Calculated properties

Calculations on a pair made of hafnium replacing silicon and magnesium replacing silicon in β-Si₃N₄ (charge -1, spin 1/2, about Cs symmetry, nucleus: N with 3 Si at 1.75 to 1.77 Å, 2.86 Å from the atom with the most spin, mean of 2 alike) with r²SCAN on HSE06 geometries (remark: in a test radical the isotropic part was over 25% off the all-electron value) yield an isotropic hyperfine parameter A_iso of ¹⁴N of 8.37 MHz and a dipolar hyperfine coupling T of ¹⁴N (A∥ = A_iso + 2T) of 4.91 MHz.
With DD-PBE0 on HSE06 geometries, we obtain for iron replacing boron in zinc blende BN (charge -1, spin 2, about D2d symmetry, nucleus: N with 4 B at 1.54 to 1.57 Å, 3.99 Å from the atom with the most spin, mean of 8 alike) an isotropic hyperfine parameter A_iso of ¹⁴N of 0.86 MHz, a dipolar hyperfine coupling T of ¹⁴N (A∥ = A_iso + 2T) of 0.16 MHz, a ¹⁴N nuclear quadrupole coupling constant of -0.52 MHz and a N↑ − N↓ in the atom's Voronoi cell of 0.006 electrons.
With r²SCAN on HSE06 geometries, we obtain for a pair made of calcium replacing gallium and a nitrogen vacancy defect in wurtzite GaN (charge +1, spin 1/2, about Cs symmetry, nucleus: N with 4 Ga at 1.90 to 1.97 Å, 1.9 Å from the atom with the most spin, mean of 2 alike) (remark: in a test radical the isotropic part was over 25% off the all-electron value) an isotropic hyperfine parameter A_iso of ¹⁴N of 8.03 MHz and a dipolar hyperfine coupling T of ¹⁴N (A∥ = A_iso + 2T) of 1.81 MHz.
With r²SCAN on HSE06 geometries, we obtain for a pair made of hafnium replacing aluminum and hafnium replacing aluminum in wurtzite AlN (P6₃mc) (charge 0, spin 1, about Cs symmetry, nucleus: N with 2 Al at 1.80 to 1.85 Å and 2 Hf at 2.06 Å, 2.06 Å from the atom with the most spin) (remark: the ground state is unsure; in a test radical the isotropic part was over 25% off the all-electron value) an isotropic hyperfine parameter A_iso of ¹⁴N of 3.10 MHz and a dipolar hyperfine coupling T of ¹⁴N (A∥ = A_iso + 2T) of 1.20 MHz.
Calculations on a pair made of nitrogen replacing oxygen and sulfur replacing oxygen in wurtzite ZnO (P6₃mc) (charge +2, spin 1/2, about C1 symmetry, nucleus: N with 1 S at 1.67 Å and 3 Zn at 2.05 to 2.09 Å, part of the defect and with the most spin) with PBEsol on HSE06 geometries yield an isotropic hyperfine parameter A_iso of ¹⁴N of 10.7 MHz, a dipolar hyperfine coupling T of ¹⁴N (A∥ = A_iso + 2T) of 17.3 MHz, a ¹⁴N nuclear quadrupole coupling constant of -4.16 MHz and a N↑ − N↓ in the atom's Voronoi cell of 0.334 electrons.